Simulation summary

## aqueous cleavage of the Sn-O bond of Sn(CH3)(OH)2-OSn(OH)2CH3 (a cluster model of a tin-oxo resist) by acetic acid, plus 3 explicit H2O, etchant conc. 1 M, route beginning with attachment of the incoming group to the metal
PBE0-D3(BJ)/SMD//B3LYP-D4 results
remark: this method missed its lab check; the vibrations don't confirm a saddle; includes the metal's uptake of water; the metal may hold too few waters; forms with a further bridge, which can be much lower, were left out
Gibbs energy of the first transition state relative to the separated reactants (Sn-O forms and H transfer, 25 °C): -5.3 kJ/mol

## zinc-blende gallium phosphide, Pt_Ga, charge +1, spin 1, about Cs symmetry, nucleus: P with 4 Ga at 2.35 to 2.36 Å, 5.96 Å from the atom with the most spin, mean of 2 alike
r2SCAN on HSE06 geometries results
remark: the ground state is unsure; the isotropic part lacks core polarization
isotropic ³¹P hyperfine coupling a: 21.6 MHz
axial ³¹P hyperfine coupling b (A∥ = a + 2b): 7.59 MHz

## bare tetragonal SrTiO3(001), SrO-ended, etch step SOCl2(g) → Cl (on 4 Sr) + SOCl (on 1 O and 3 Sr), with the surface's Ti-O, Sr-O, Sr-O and Sr-O parted (SOCl2 breaking its S-Cl bond), 1.21 nm² cell
rev-vdW-DF2//r2SCAN+rVV10 results
remark: not checked against measurements; a higher saddle may lie on the way; a lower path may exist; the path starts from an adduct; the saddle covers only a later part of the step; the saddle may be that of another motion
activation barrier (from the start of the path): 0.17 eV
transition-state energy (relative to the separated reactants): -3.63 eV
overall barrier (largest rise from any state to a later one): 0.17 eV

## aluminum adatom defect on an unsupported β-phase antimonene monolayer
HSE06 results
remark: depends on the cell's size; not checked against measurements
binding energy of the free neutral atom to the sheet (positive if bound): 2.23 eV

## amorphous In-Zn-O with In:Zn = 1:1, O atom (bonded to 2 In and 2 Zn; 3.54 Å from the defect) at an O vacancy with one H 2.0 Å away (charge -1; as H on metal; the missing O was bonded to 1 In and 3 Zn; the metals nearest to the vacant site are In at 1.6 Å, Zn at 1.9 Å, Zn at 2.1 Å, Zn at 2.6 Å and Zn at 3.3 Å)
r2SCAN results
remark: not checked against measurements; a learned potential made the glass; it may ionize in a larger cell; metals trap two of the electrons, and in HSE06 such forms are almost never as stable as charge +1; without the cell's charged background, about 0.2 eV higher per unit of positive charge; with the core hole its sign may differ
initial-state O 1s binding-energy shift (relative to its element's mean in the defect-free film): -0.01 eV
initial-state O 1s binding-energy shift (relative to the same atom without the defect): -0.33 eV

## initially clean Cu(111) surface with N at a coverage of 9.1 × 10¹⁴ cm⁻², recoil ejection of N from the surface, topmost N, bonded to 3 Cu atoms of the slab, initial velocity along the outward normal, 0.66 nm² supercell, T = 0 K
r2SCAN molecular dynamics results
remark: this method missed its lab check on differences between elements' cohesive energies; from the kinematics of one elastic head-on hit from behind, so not a sputtering threshold
minimum He ion energy to give the threshold recoil: 8.10 eV
minimum Ne ion energy to give the threshold recoil: 5.79 eV
minimum Ar ion energy to give the threshold recoil: 7.28 eV
minimum Kr ion energy to give the threshold recoil: 11.4 eV
minimum Xe ion energy to give the threshold recoil: 16.1 eV
minimum electron energy to give the threshold recoil: 34.6 keV

## slab model of the tetragonal HfO2 (101) surface (P42/nmc, free-standing, 8 cation layers), Miller indices refer to a 3.6 × 3.6 × 5.2 Å cell, 4 O per 45 Å² cell on each surface replaced by 2 F each
r2SCAN+rVV10 results
remark: not checked against measurements; it may have no barrier to the lower form; only metastable
mean bond length of F bound to 2 cations (inside the film): 2.15 Å
mean Bader charge of F bound to 2 cations (inside the film): -0.78 e

## LiF (100), ligand transfer F* + SiBr(CH3)3 → Br* + SiF(CH3)3, which hands Br to a top Li atom (originally bonded to 5 F), 1.18 nm² slab cell
HSE06-D3(BJ)//r2SCAN+rVV10 results
remark: r2SCAN+rVV10 missed its lab check on barriers; the product has a lower form
overall barrier (largest rise from any state to a later one, desorption included): 1.87 eV

## a-Y2O3, reaction Y-O + HBr → Y-Br + H-O of one molecule with one Y-O bond, typical-bond average, N = 3
rev-vdW-DF2 on r2SCAN+rVV10 geometries results
remark: the same calculation in r2SCAN+rVV10 missed its lab check on reaction energies; a learned potential made the glass; the search is unsure in glasses with a metal; at some sites the attacked bond doesn't fully break
reaction energy (from the free gas and the empty glass, negative if favourable): -0.10 eV

## Sn-doped SrZrO3 perovskite (4 Sn replacing Zr per 8 f.u.), one special quasirandom structure, stress-free geometry, space group P-1, pseudocubic a ≤ b ≤ c, mechanically clamped single domain at 0 K
PBEsol results
remark: the same calculation in r2SCAN+rVV10 missed its lab check
lowest principal static permittivity: 21.8
middle principal static permittivity: 24.3
highest principal static permittivity: 25.2

## zinc-blende silicon carbide, Mg_Si, spin magnetic moments of 1 and 0 μB in charge states -1 and -2, respectively
r2SCAN results
remark: from an extrapolated curve; such values missed their lab check
relaxation energy (charge -1, from the geometry of charge -2): 0.32 eV
Huang Rhys factor (charge -1, from the geometry of charge -2): 4.7

## 8-formula-unit perovskite SrZrO3 cell containing 1 W in place of Zr and 1 vacant Sr site, stress-free P1 cell, most stable ordering found, pseudocubic frame with a ≤ b ≤ c, single-domain state at 0 K, strain held fixed
LDA results
remark: the same calculation in r2SCAN+rVV10 missed its lab check; the cell is polar, so this may be a frozen ferroelectric's response
mean static permittivity: 37.8
static permittivity along a: 43.9
static permittivity along b: 37.8
static permittivity along c: 31.6

## wurtzite gallium nitride, Mg_Ga–Mg_Ga pair, charge -1, spin 1/2, about Cs symmetry, nucleus: Mg with 4 N at 2.01 to 2.10 Å, part of the defect, 2.1 Å from the atom with the most spin
r2SCAN on HSE06 geometries results
quadrupole coupling eQVzz/h of ²⁵Mg: 8.99 MHz
net spin on the atom (in its Voronoi cell): 0.010 electrons

## a-As2Se3, one triplet O2 molecule, at the bottleneck in one periodic cell, closest contact 2.81 Å between O of the gas and Se of the glass, opening centred 1.79 Å from the nearest atom of the undisturbed structure
r2SCAN+rVV10 results
remark: not checked against measurements; a learned potential made the glass; the search can miss sites where the gas takes an electron or reacts; a lower path may be missing; the top is approximate, as no saddle converged
barrier to permeation (highest point of the easiest path through the glass, relative to the free gas): 0.70 eV
barrier to diffusion (highest point of the easiest path through the glass, relative to the lowest site): 0.86 eV
zero-point correction to the barrier to permeation: 0.03 eV

## amorphous Ga-Zn-O with Ga:Zn = 1:2, H atom (neighbours Ga at 1.63 Å (which has 4 O), Zn at 1.76 Å (3 O); nearest O at 2.46 and 2.52 Å) at an O vacancy with one H 3.9 Å away (charge -1; as H on metal; the missing O was bonded to 1 Ga and 3 Zn; the metals nearest to the vacant site are Zn at 1.5 Å, Zn at 1.6 Å, Zn at 1.8 Å, Zn at 2.0 Å and Zn at 3.3 Å)
r2SCAN results
remark: such values missed their lab check, which had only other elements; a learned potential made the glass; metals trap two of the electrons, and in HSE06 such forms are almost never as stable as charge +1
quadrupole coupling C_Q of ²H: 0.089 MHz
field-gradient asymmetry η: 0.05

## a bilayer of GaSe-type GaInS2 (S-In-Ga-S from the bottom) on ZrS2 with its upper layer shifted 7/12 of the cell's long diagonal from AbC CbbC stacking, sites lettered from the bottom, anions in capitals, strained to a common lattice, AbC AccA is at 1/3
r2SCAN+rVV10 results
remark: not checked against measurements
energy relative to AbC AccA stacking: 17.59 meV per unit cell
interlayer spacing between the facing atomic planes: 3.156 Å
electrostatic potential step (vacuum above minus below): 411.5 mV

## beta-gallium(III) oxide, Se_O, O site in a shell of 3 Ga, mean radius 1.91 Å, charge states +1 and 0 with net moments of 1 μB and 0 μB respectively
DD-r2SCAN results
remark: one charge is never the lowest (negative U); the host also self-traps holes; such values missed their lab check
emission width at 0 K (hole capture at charge 0): 0.46 eV

## pristine molybdenum (110) substrate, surface Mo atom (bonded to 10 Mo, and to F of the adsorbate; 0.1 Å above the adsorbate-free surface's top heavy atom; one of 4 alike) beside intact adsorbed TaF5, surface concentration Γ = 0.89 nm⁻²
r2SCAN ΔSCF on r2SCAN+rVV10 geometries results
remark: its lab check passed, but had no case like this; partly dissociated, with a bond stretched by over 18%
core-level Mo 3d5/2 binding energy (from the Fermi level, calibrated to one measured line): 227.84 eV
core-level Mo 3d5/2 binding-energy shift (relative to the substrate's own line): -0.06 eV
initial-state part of the Mo 3d5/2 shift (relative to the substrate's own line): 0.09 eV
final-state (screening) part of the Mo 3d5/2 shift (relative to the substrate's own line): -0.15 eV

## V_As near the Al0.25Ga0.75As/GaAs(001) interface, with the Al0.25Ga0.75As pseudomorphic, 9.2 Å inside the GaAs layer from interface no. 1, 4-fold Ga coordination
TASK results
remark: one site in one model; a metastable level in HSE06; the defect moves or rebonds away from this site; not converged with the cell's size; the same calculation in HSE06 missed its lab check
transition level above valence band of GaAs (-1/-2): 1.00 eV
transition level above valence band of GaAs (-2/-3): 0.57 eV

## gaseous Rh(C9H15O2)3 (C9H15O2 has SMILES CCCCC(C(C)=O)=C(C)[O-]), from the solid, SG P-1, 2 formula units in the primitive cell, packing transferred from the Co analogue (hypothetical)
rev-vdW-DF2 results
dipole moment: 0.87 D
mean Rh-O bond length: 1.993 Å

## low-cristobalite SiO2(101) (single-silanol coverage: 4.9 nm⁻²), band of the Ge-O stretch of OH bonded to Ge (one mode per cell) at the reacting site before the step Ge-O-H* + Hf(NMe2)4 → Ge-O-Hf(NMe2)3* + HNMe2 (earlier: GeCl4 binds at O-H and loses Cl as HCl, then H2O replaces the grafted group's Cl with OH, releasing HCl (three times)), 1.6 nm² per periodic cell
rev-vdW-DF2 results
remark: not checked against measurements
infrared intensity (per cell, field normal to the surface): 1.0 km/mol

## alpha-aluminum oxide, H_i–C_O pair, spin magnetic moments of 1 and 0 μB in charge states 0 and -1, respectively
DD-r2SCAN results
mass-weighted displacement ΔQ between the charge states (0/-1): 1.62 amu^½ Å
largest displacement of an atom between the charge states (0/-1): 0.58 Å

## the reaction Ni(dmap)2* → Ni(CH3N(CH3)CH2C(CH3)O)(dmap)* + H* on Al/Ni-terminated NiAl(110) precovered with 1.8 CH3CH(CH2)CH3 per nm², 1.64 nm² cell, dmap: 1-dimethylamino-2-propoxide
harmonic transition-state theory on RPBE//rev-vdW-DF2 results
remark: the barrier may be far too high, as the path may not begin at the reactant's lowest pose; any barrier to entering the layer is left out; may be too fast, as any rise to the separated fragments isn't counted
log10 of the reaction probability per collision from the gas (300 °C, if the layer doesn't block it): -19.4

## nickel monosilicide (Pnma), bound O–vacancy pair, with the vacancy on the Si site,, O with 1 Si and 3 Ni neighbors, including Si vacancy formation, chemical potentials from gaseous O2 for O and the pure element for Si
r2SCAN+rVV10 on rescaled r2SCAN geometries results
remark: not checked against measurements
solution energy (without zero-point energy): 0.62 eV
solution energy (with zero-point energy from r2SCAN): 0.65 eV

## zincblende Al0.67Sc0.33N with 8.33% of the cations replaced by Si and 8.33% of the anions by C, zero stress, one Al28Sc16Si4C4N44 special quasirandom structure (SQS)
r2SCAN results
remark: not checked against measurements
lattice constant a: 4.535 Å

## titanium disilicide (Cmcm), S_i, p(H2S) = p(H2) = 1 bar, assuming no compound formation
r2SCAN results
remark: not checked against measurements
log10 of the solubility in S atoms per host atom (100 °C): -71.5
log10 of the solubility in S atoms per host atom (400 °C): -40.8
log10 of the solubility in S atoms per host atom (800 °C): -26.5

## polar orthorhombic (Pca21) ZrO2 with Si on 3.12% of the cation sites and Sn on 3.12% of the cation sites, stress-free, one quasi-random Zr30SiSnO64 cell, single domain, axis 1 the long one and 3 along the polarization as counted from fluorite
r2SCAN+rVV10 results
clamped-ion piezoelectric constant e33: 0.60 C/m²
internal-strain part of the piezoelectric constant e33: -2.75 C/m²
clamped-ion elastic constant C33: 433 GPa

## the gas-phase abstraction Cu(acac)2 + Cl → Cu(CH3C(O)CHC(CH2)O)(acac) + HCl, acac: acetylacetonate
transition-state theory with Eckart tunneling on PBE0-D3(BJ)//ωB97X-D3(BJ) results
remark: not checked against measurements
log10 of the rate constant in cm³ molecule⁻¹ s⁻¹ (100 °C, high-pressure limit): -9.4
log10 of the rate constant in cm³ molecule⁻¹ s⁻¹ (200 °C, high-pressure limit): -9.4
log10 of the rate constant in cm³ molecule⁻¹ s⁻¹ (300 °C, high-pressure limit): -9.4
log10 of the rate constant in cm³ molecule⁻¹ s⁻¹ (400 °C, high-pressure limit): -9.4

## OsAl (Pm-3m), vacancy-mediated migration of lanthanum, substitutional on the Al site, paired with V_Al
RPBE on r2SCAN geometries results
remark: the same calculation in r2SCAN missed its lab check; an upper bound
activation energy of diffusion at a fixed vacancy concentration: 3.15 eV

## gas-phase dissociative ionization e⁻ + BCl2(iPr-amd) → BCl(iPr-amd) + Cl⁺ + 2 e⁻, iPr-amd: N,N'-diisopropylacetamidinato
r2SCAN-D4//ωB97X-D3(BJ) results
remark: not checked against measurements
thermochemical threshold energy at 0 K: 17.38 eV

## gaseous Cu(thd)2, name: bis(2,2,6,6-tetramethyl-3,5-heptanedionato)copper
ωB97M-V without VV10//ωB97X-D3(BJ) results
dipole moment: 0.00 D

## gaseous SiH3(NHtBu), name: (tert-butylamino)silane
binary-encounter-Bethe (BEB) theory on G0W0 levels//ωB97X-D3(BJ) results
remark: this method missed its lab check
peak total electron-impact ionization cross section: 18.5 Å²